Relaxed structures from a DFT study of W on Si's site at the 90° Shockley partial in Si (Fd-3m)

They can include metastable forms and reference structures, such as a clean host or a free molecule. Learned potentials proposed many of the starting structures, and made any amorphous part.

The defect in the dipole's cell (Si575W, charge +2), relaxed in r2SCAN:
576
Lattice="18.8433 -18.9121 -0.0004 21.0148 18.9121 -0.0003 0 0 15.3992" pbc="T T T"
Si 16.51 -15.377 0.033
Si 16.431 -13.014 0.015
Si 23.074 -12.995 0.036
Si 18.651 -12.22 0.02
Si 25.25 -12.161 0.039
Si 11.928 -9.861 0.013
Si 25.225 -9.827 0.002
Si 7.483 -6.644 0.042
Si 9.715 -5.786 0.036
Si 35.504 0.353 0.005
Si 35.301 2.724 0.022
Si 30.71 3.349 0.043
Si 30.708 5.78 0.031
Si 32.937 6.646 0.019
Si 26.255 9.08 0.009
Si 28.496 9.872 0.032
Si 15.186 12.152 0.033
Si 21.766 12.207 0.014
Si 17.355 12.989 0.014
Si 23.977 13.003 0.027
Si 17.243 15.341 0.042
Si 19.413 16.16 0.041
Si 20.989 -16.155 0.061
Si 9.705 -3.369 0.057
Si 31.799 -2.868 0.125
Si 5.073 -2.743 0.08
Si 37.829 -0.411 0.052
Si 2.455 0.399 0.106
Si 8.644 2.9 0.125
Si 4.326 3.565 0.08
Si 23.877 15.363 0.053
Si 4.722 -0.39 0.211
Si 31.252 -0.595 0.434
Si 9.095 0.622 0.52
Si 11.363 0.628 1.423
Si 29.074 -0.63 1.579
Si 15.748 -0.401 1.714
Si 13.157 -3.477 1.826
Si 15.459 -2.747 1.834
Si 22.391 -0.389 1.833
Si 18.012 0.383 1.796
Si 24.633 0.423 1.838
Si 18.283 2.731 1.839
Si 11.773 2.911 1.789
Si 13.987 3.596 1.815
Si 13.085 -13.023 1.947
Si 19.776 -13 1.949
Si 15.313 -12.217 1.939
Si 21.945 -9.851 1.922
Si 15.296 -9.845 1.915
Si 28.524 -9.798 1.886
Si 17.529 -9.061 1.912
Si 10.821 -9.029 1.943
Si 24.141 -9.044 1.923
Si 30.752 -6.789 1.895
Si 17.567 -6.698 1.881
Si 24.167 -6.702 1.896
Si 10.835 -6.622 1.949
Si 13.094 -5.859 1.874
Si 19.802 -5.908 1.885
Si 26.371 -5.934 1.885
Si 26.436 -3.599 1.87
Si 19.912 -3.549 1.856
Si 28.642 -2.909 1.869
Si 22.149 -2.74 1.866
Si 38.995 0.403 1.949
Si 24.956 2.767 1.877
Si 20.515 3.541 1.862
Si 27.246 3.529 1.906
Si 14.051 5.937 1.859
Si 20.632 5.898 1.883
Si 27.329 5.899 1.916
Si 16.262 6.687 1.872
Si 22.859 6.703 1.9
Si 9.683 6.798 1.871
Si 16.293 9.028 1.904
Si 22.904 9.066 1.918
Si 11.908 9.806 1.887
Si 18.488 9.837 1.906
Si 25.13 9.862 1.933
Si 18.461 12.19 1.927
Si 20.653 12.998 1.938
Si 17.675 -16.149 1.959
Si 19.875 -15.355 1.979
Si 21.976 -12.205 1.955
Si 32.933 -5.99 1.958
Si 6.325 -5.875 1.966
Si 32.884 -3.658 2.021
Si 6.251 -3.504 1.996
Si 35.01 -2.77 1.98
Si 8.473 -2.644 2.014
Si 1.395 -0.401 2.016
Si 34.6 -0.427 2.046
Si 31.948 2.656 2.005
Si 5.427 2.77 2.017
Si 34.169 3.517 1.959
Si 7.558 3.661 2.034
Si 7.503 5.993 1.971
Si 29.599 6.626 1.954
Si 29.616 9.035 1.95
Si 25.114 12.23 1.951
Si 20.547 15.353 1.955
Si 22.74 16.154 1.977
Si 5.797 0.423 2.166
Si 32.322 0.314 2.303
Si 8.08 -0.308 2.37
Si 12.373 -0.306 3.423
Si 28.091 0.331 3.574
Si 14.667 0.401 3.608
Si 12.031 -2.649 3.74
Si 19.096 -0.408 3.733
Si 25.793 -0.394 3.695
Si 14.992 2.746 3.733
Si 10.767 3.76 3.739
Si 18.645 -9.841 3.843
Si 14.177 -9.05 3.838
Si 20.86 -9.049 3.844
Si 27.427 -9.046 3.814
Si 14.208 -6.669 3.805
Si 20.898 -6.691 3.815
Si 27.441 -6.725 3.81
Si 29.659 -6.042 3.811
Si 16.465 -5.906 3.802
Si 23.114 -5.885 3.818
Si 29.68 -3.737 3.805
Si 16.567 -3.543 3.766
Si 23.224 -3.529 3.795
Si 18.833 -2.758 3.781
Si 25.447 -2.734 3.789
Si 21.353 0.404 3.769
Si 28.41 2.681 3.793
Si 21.605 2.756 3.786
Si 17.217 3.526 3.762
Si 23.859 3.555 3.803
Si 17.327 5.88 3.793
Si 23.969 5.918 3.822
Si 10.777 6.066 3.785
Si 12.994 6.746 3.79
Si 19.54 6.684 3.805
Si 26.217 6.7 3.838
Si 19.585 9.039 3.824
Si 13.004 9.071 3.818
Si 15.212 9.814 3.831
Si 21.793 9.848 3.841
Si 20.993 -16.15 3.915
Si 16.561 -15.343 3.89
Si 16.46 -12.985 3.868
Si 23.078 -12.991 3.888
Si 18.674 -12.2 3.872
Si 25.252 -12.157 3.89
Si 11.937 -9.848 3.867
Si 25.23 -9.823 3.852
Si 7.481 -6.645 3.886
Si 9.713 -5.785 3.885
Si 9.7 -3.368 3.907
Si 5.074 -2.741 3.93
Si 38.017 -0.398 3.903
Si 35.798 0.424 3.85
Si 35.369 2.766 3.882
Si 30.744 3.387 3.913
Si 4.329 3.568 3.932
Si 30.726 5.804 3.892
Si 32.957 6.665 3.875
Si 26.256 9.077 3.856
Si 28.498 9.868 3.871
Si 15.199 12.143 3.86
Si 21.77 12.207 3.859
Si 17.371 12.977 3.854
Si 23.979 13.005 3.876
Si 17.291 15.326 3.873
Si 23.88 15.364 3.902
Si 19.455 16.153 3.887
Si 31.821 -2.897 3.969
Si 2.477 0.405 3.959
Si 8.639 2.901 3.974
Si 4.733 -0.387 4.063
Si 31.421 -0.618 4.392
Si 9.079 0.621 4.37
Si 11.351 0.626 5.274
Si 29.191 -0.591 5.406
Si 15.747 -0.4 5.559
Si 18.01 0.387 5.639
Si 11.768 2.908 5.638
Si 28.528 -9.787 5.737
Si 17.575 -6.69 5.733
Si 24.188 -6.684 5.746
Si 13.094 -5.856 5.725
Si 19.812 -5.9 5.737
Si 26.395 -5.907 5.732
Si 26.48 -3.569 5.717
Si 13.156 -3.475 5.674
Si 19.929 -3.542 5.712
Si 28.694 -2.856 5.71
Si 15.458 -2.746 5.681
Si 22.173 -2.733 5.721
Si 22.476 -0.388 5.682
Si 24.764 0.406 5.662
Si 18.284 2.736 5.686
Si 24.981 2.759 5.717
Si 20.518 3.545 5.708
Si 27.269 3.502 5.712
Si 13.983 3.592 5.664
Si 14.05 5.932 5.706
Si 20.632 5.903 5.73
Si 16.262 6.682 5.72
Si 22.861 6.704 5.745
Si 9.685 6.806 5.723
Si 16.297 9.02 5.746
Si 11.906 9.836 5.745
Si 17.689 -16.142 5.827
Si 19.886 -15.347 5.839
Si 13.109 -13.006 5.801
Si 19.785 -12.991 5.806
Si 15.332 -12.203 5.793
Si 21.984 -12.195 5.809
Si 15.305 -9.834 5.768
Si 21.956 -9.84 5.775
Si 17.537 -9.053 5.765
Si 10.821 -9.022 5.793
Si 24.153 -9.029 5.773
Si 30.756 -6.75 5.753
Si 10.834 -6.617 5.799
Si 32.961 -6.016 5.793
Si 6.324 -5.877 5.815
Si 32.944 -3.695 5.84
Si 6.247 -3.505 5.848
Si 35.062 -2.78 5.794
Si 34.849 -0.407 5.785
Si 39.071 0.417 5.833
Si 34.211 3.537 5.818
Si 27.339 5.884 5.752
Si 7.505 5.998 5.822
Si 29.593 6.652 5.794
Si 22.903 9.067 5.766
Si 29.612 9.052 5.796
Si 18.495 9.822 5.75
Si 25.131 9.861 5.78
Si 18.478 12.167 5.762
Si 25.112 12.23 5.802
Si 20.663 12.991 5.787
Si 20.565 15.345 5.808
Si 22.753 16.154 5.834
Si 8.469 -2.644 5.867
Si 1.444 -0.396 5.887
Si 32.003 2.676 5.864
Si 5.428 2.773 5.87
Si 7.559 3.664 5.887
Si 5.788 0.424 6.028
Si 32.654 0.376 6.088
Si 8.073 -0.308 6.227
Si 12.372 -0.305 7.27
Si 28.246 0.374 7.437
Si 14.666 0.401 7.454
Si 16.563 -3.543 7.612
Si 18.827 -2.756 7.624
Si 25.491 -2.721 7.644
Si 12.03 -2.648 7.589
Si 19.101 -0.406 7.566
Si 25.891 -0.39 7.581
Si 21.363 0.405 7.588
Si 14.994 2.745 7.58
Si 28.412 2.728 7.641
Si 21.611 2.757 7.627
Si 17.217 3.529 7.61
Si 23.868 3.553 7.638
Si 10.768 3.758 7.589
Si 17.327 5.883 7.644
Si 10.777 6.064 7.633
Si 12.995 6.741 7.637
Si 16.452 -12.997 7.725
Si 23.086 -12.982 7.74
Si 18.669 -12.205 7.727
Si 25.261 -12.141 7.741
Si 11.936 -9.845 7.717
Si 18.644 -9.844 7.696
Si 25.247 -9.8 7.701
Si 14.174 -9.051 7.688
Si 20.863 -9.047 7.695
Si 27.448 -9.009 7.664
Si 14.206 -6.669 7.655
Si 20.905 -6.688 7.667
Si 27.478 -6.674 7.659
Si 7.479 -6.642 7.736
Si 16.462 -5.906 7.651
Si 23.126 -5.878 7.668
Si 29.691 -5.931 7.671
Si 9.712 -5.783 7.735
Si 29.757 -3.583 7.675
Si 23.25 -3.522 7.652
Si 35.85 0.387 7.718
Si 30.717 3.43 7.731
Si 30.717 5.835 7.722
Si 23.97 5.916 7.665
Si 19.541 6.688 7.657
Si 26.219 6.692 7.675
Si 32.951 6.668 7.719
Si 19.583 9.044 7.681
Si 13.008 9.066 7.659
Si 26.257 9.072 7.7
Si 15.22 9.795 7.677
Si 21.793 9.847 7.693
Si 28.495 9.873 7.72
Si 15.216 12.118 7.701
Si 21.767 12.206 7.716
Si 17.392 12.941 7.688
Si 23.977 13.004 7.731
Si 17.313 15.278 7.691
Si 19.466 16.142 7.739
Si 21 -16.148 7.774
Si 16.545 -15.357 7.756
Si 9.699 -3.367 7.757
Si 31.968 -2.886 7.797
Si 5.072 -2.742 7.787
Si 38.058 -0.407 7.766
Si 2.469 0.405 7.85
Si 35.353 2.725 7.753
Si 8.639 2.901 7.824
Si 4.336 3.574 7.787
Si 23.877 15.363 7.763
Si 4.729 -0.388 7.936
Si 32.474 -0.632 8.21
Si 9.082 0.621 8.221
Si 11.354 0.626 9.123
Si 34.615 -0.608 9.427
Si 15.749 -0.4 9.402
Si 13.156 -3.475 9.523
Si 15.457 -2.746 9.528
Si 22.447 -0.388 9.508
Si 18.013 0.388 9.476
Si 24.724 0.413 9.488
Si 18.286 2.736 9.532
Si 11.771 2.908 9.486
Si 13.987 3.59 9.512
Si 13.04 -13.084 9.644
Si 15.28 -12.255 9.64
Si 15.278 -9.87 9.617
Si 21.959 -9.837 9.625
Si 28.527 -9.79 9.581
Si 17.516 -9.076 9.613
Si 10.818 -9.023 9.643
Si 24.162 -9.019 9.622
Si 30.765 -6.768 9.572
Si 17.561 -6.707 9.581
Si 24.195 -6.671 9.599
Si 10.833 -6.618 9.649
Si 32.977 -6.089 9.649
Si 13.092 -5.856 9.574
Si 19.799 -5.911 9.583
Si 26.415 -5.887 9.586
Si 19.913 -3.55 9.551
Si 26.488 -3.54 9.602
Si 35.089 -2.896 9.629
Si 28.717 -2.783 9.604
Si 22.153 -2.736 9.557
Si 28.966 -0.426 9.556
Si 24.969 2.764 9.563
Si 20.52 3.545 9.551
Si 27.253 3.515 9.572
Si 14.054 5.93 9.553
Si 20.633 5.903 9.579
Si 27.331 5.892 9.6
Si 16.264 6.684 9.575
Si 22.862 6.703 9.591
Si 29.587 6.656 9.644
Si 9.686 6.801 9.571
Si 16.296 9.025 9.607
Si 22.904 9.065 9.616
Si 29.608 9.054 9.645
Si 11.906 9.815 9.586
Si 18.492 9.831 9.61
Si 25.132 9.856 9.628
Si 18.465 12.182 9.634
Si 20.656 12.991 9.646
Si 17.68 -16.157 9.684
Si 19.881 -15.354 9.692
Si 19.781 -12.996 9.657
Si 21.984 -12.194 9.659
Si 6.325 -5.879 9.668
Si 32.947 -3.786 9.693
Si 6.249 -3.507 9.702
Si 8.471 -2.645 9.718
Si 38.998 0.394 9.744
Si 31.773 2.656 9.735
Si 5.432 2.773 9.722
Si 34.087 3.421 9.662
Si 7.562 3.664 9.738
Si 7.506 5.998 9.671
Si 25.114 12.226 9.652
Si 20.548 15.344 9.674
Si 22.74 16.152 9.695
Si 1.4 -0.402 9.776
Si 5.798 0.424 9.886
Si 31.395 0.303 9.99
Si 8.08 -0.308 10.081
Si 12.378 -0.306 11.119
Si 14.673 0.4 11.302
Si 12.033 -2.648 11.439
Si 19.088 -0.408 11.407
Si 21.342 0.406 11.426
Si 27.882 0.419 11.443
Si 14.997 2.745 11.429
Si 10.771 3.757 11.437
Si 18.625 -9.866 11.542
Si 14.165 -9.06 11.536
Si 20.845 -9.064 11.542
Si 27.458 -9.017 11.514
Si 14.202 -6.676 11.502
Si 20.883 -6.706 11.513
Si 27.473 -6.674 11.513
Si 29.723 -6.013 11.516
Si 16.457 -5.911 11.499
Si 23.1 -5.897 11.516
Si 16.56 -3.547 11.46
Si 23.191 -3.544 11.494
Si 18.823 -2.759 11.47
Si 25.407 -2.744 11.5
Si 25.655 -0.402 11.473
Si 35.41 0.294 11.529
Si 28.329 2.746 11.539
Si 21.604 2.757 11.475
Si 17.221 3.527 11.46
Si 23.858 3.557 11.488
Si 17.329 5.881 11.496
Si 23.968 5.919 11.515
Si 10.778 6.063 11.482
Si 12.998 6.734 11.482
Si 19.542 6.687 11.507
Si 26.217 6.695 11.53
Si 19.582 9.044 11.535
Si 13.009 9.057 11.505
Si 15.217 9.794 11.546
Si 21.793 9.846 11.545
Si 21 -16.149 11.623
Si 16.491 -15.4 11.586
Si 16.417 -13.033 11.568
Si 23.087 -12.98 11.589
Si 18.641 -12.23 11.571
Si 25.266 -12.14 11.59
Si 11.928 -9.858 11.563
Si 25.247 -9.796 11.551
Si 7.481 -6.647 11.588
Si 9.713 -5.785 11.586
Si 29.738 -3.655 11.551
Si 9.703 -3.369 11.607
Si 32.014 -2.825 11.6
Si 5.072 -2.744 11.638
W 30.244 -1.121 11.632
Si 37.783 -0.428 11.595
Si 35.276 2.678 11.577
Si 30.645 3.46 11.638
Si 4.338 3.575 11.636
Si 30.68 5.849 11.595
Si 32.929 6.649 11.571
Si 26.256 9.073 11.551
Si 28.496 9.868 11.575
Si 15.199 12.119 11.593
Si 21.766 12.206 11.57
Si 17.365 12.961 11.568
Si 23.978 13 11.582
Si 17.266 15.305 11.607
Si 23.876 15.359 11.613
Si 19.424 16.151 11.595
Si 2.471 0.404 11.701
Si 8.644 2.899 11.674
Si 4.731 -0.39 11.787
Si 9.092 0.621 12.071
Si 11.363 0.626 12.973
Si 15.751 -0.401 13.253
Si 18.014 0.385 13.328
Si 11.774 2.909 13.337
Si 28.525 -9.796 13.436
Si 17.556 -6.711 13.429
Si 24.176 -6.688 13.443
Si 13.093 -5.858 13.423
Si 19.791 -5.916 13.433
Si 26.393 -5.913 13.437
Si 19.898 -3.555 13.404
Si 26.448 -3.57 13.411
Si 13.158 -3.477 13.373
Si 15.459 -2.747 13.379
Si 22.131 -2.743 13.415
Si 22.364 -0.39 13.375
Si 24.593 0.432 13.377
Si 18.286 2.733 13.383
Si 24.934 2.774 13.429
Si 20.519 3.543 13.404
Si 13.99 3.59 13.363
Si 14.054 5.93 13.404
Si 20.633 5.901 13.43
Si 16.266 6.68 13.428
Si 22.862 6.702 13.444
Si 9.686 6.797 13.419
Si 11.909 9.799 13.429
Si 17.652 -16.164 13.513
Si 19.86 -15.364 13.531
Si 13.043 -13.082 13.491
Si 19.768 -13.006 13.5
Si 15.278 -12.254 13.487
Si 21.973 -12.205 13.505
Si 15.277 -9.872 13.463
Si 21.947 -9.848 13.471
Si 17.513 -9.079 13.461
Si 10.817 -9.027 13.493
Si 24.149 -9.035 13.472
Si 30.76 -6.79 13.458
Si 10.835 -6.621 13.498
Si 32.94 -6.01 13.51
Si 6.327 -5.881 13.518
Si 6.253 -3.509 13.549
Si 28.672 -2.851 13.479
Si 34.99 -2.772 13.514
Si 28.87 -0.467 13.455
Si 34.307 -0.487 13.505
Si 31.801 0.088 13.497
Si 38.903 0.381 13.522
Si 31.834 2.534 13.502
Si 34.083 3.432 13.498
Si 27.215 3.542 13.459
Si 27.316 5.91 13.469
Si 7.506 5.996 13.521
Si 29.578 6.657 13.52
Si 16.296 9.02 13.467
Si 22.905 9.064 13.467
Si 29.606 9.054 13.508
Si 18.489 9.833 13.464
Si 25.133 9.856 13.48
Si 18.458 12.184 13.493
Si 25.115 12.225 13.502
Si 20.648 12.998 13.494
Si 20.535 15.356 13.52
Si 22.73 16.154 13.535
Si 32.863 -3.68 13.578
Si 8.475 -2.646 13.567
Si 1.342 -0.406 13.581
Si 5.435 2.772 13.569
Si 7.564 3.663 13.585
Si 5.809 0.425 13.729
Si 8.088 -0.309 13.928
Si 12.382 -0.306 14.971
Si 14.677 0.401 15.156
Si 16.457 -5.912 15.35
Si 16.557 -3.548 15.313
Si 23.203 -3.543 15.338
Si 18.818 -2.761 15.327
Si 25.425 -2.749 15.342
Si 12.036 -2.648 15.289
Si 19.072 -0.409 15.274
Si 25.628 -0.397 15.287
Si 21.315 0.408 15.307
Si 27.848 0.414 15.323
Si 14.996 2.746 15.282
Si 21.595 2.757 15.335
Si 17.222 3.522 15.312
Si 10.771 3.759 15.287
Si 17.33 5.876 15.348
Si 10.779 6.064 15.334
Si 12.998 6.738 15.333
Si 18.631 -9.858 15.39
Si 14.167 -9.061 15.385
Si 20.849 -9.061 15.391
Si 27.424 -9.053 15.364
Si 14.202 -6.677 15.352
Si 20.885 -6.703 15.361
Si 27.432 -6.732 15.363
Si 29.65 -6.061 15.364
Si 23.102 -5.897 15.366
Si 29.682 -3.756 15.383
Si 28.352 2.732 15.376
Si 23.846 3.563 15.357
Si 23.963 5.923 15.373
Si 19.542 6.684 15.358
Si 26.21 6.706 15.395
Si 19.583 9.041 15.383
Si 13.008 9.06 15.361
Si 15.209 9.818 15.387
Si 21.793 9.847 15.393
